PBE+D3 gives Mg2Cd2HgS5 (space group R3m) an average electron effective mass of 0.16 mₑ.
PBEsol+D3(BJ) gives LiBiCl2Br2 (space group Cmmm) an average electron effective mass of 0.56 mₑ.
r²SCAN+rVV10 predicts that a two-dimensional crystal of 2H-SnS2 (1L) has an average electron effective mass of 0.37 mₑ.
r²SCAN+rVV10 predicts that a two-dimensional crystal of BiAgOCl2 (space group Cmcm) (2-layer stack) (remark: doubtful: the cells may differ in a second way, such as a distortion that only some of them made, so their differences needn't come from the stated change) has an average electron effective mass of 0.54 mₑ.
DFT (PBEsol) gives Zn2CdF2Br4 (space group I4/mmm) an average electron effective mass of 0.25 mₑ.
DFT (PBE) predicts that LiNaSeS (space group P3m1) has an average electron effective mass of 0.34 mₑ.
DFT (PBEsol) predicts that WIn5AlO12 (space group P1) has an average electron effective mass of 0.27 mₑ.
r²SCAN+D3(BJ) gives W3MoS4TeSe3 (space group Pm) (remark: doubtful) an average electron effective mass of 0.57 mₑ.
DFT (PBEsol) gives Sn2SiGeO8 (space group Immm) an average electron effective mass of 0.23 mₑ.
PBE+D3(BJ) gives 2H-WSSe an average electron effective mass of 0.47 mₑ.
DFT (PBEsol) gives alpha-cristobalite SiO2 an average electron effective mass of 0.54 mₑ. Experiment gives SiO2 (amorphous) an electron mass of 0.5 m_e (film, tunnelling effective mass, thermally grown thin oxide, Fowler-Nordheim tunnelling).
DFT (PBE) gives PbLa2O4 (space group Cmcm) an average electron effective mass of 0.64 mₑ.
DFT (PBEsol) gives AlY3O6 (space group R3) an average electron effective mass of 0.53 mₑ.
PBE+D3 gives La4SeSO12 (space group C2) an average electron effective mass of 1.28 mₑ.
r2SCAN meta-GGA gives SnSiGe4C6 (space group Cm) an average electron effective mass of 0.32 mₑ.
DFT (PBE) gives Sc3BiSe2Te4 (space group Pm) (remark: doubtful) an average electron effective mass of 0.98 mₑ.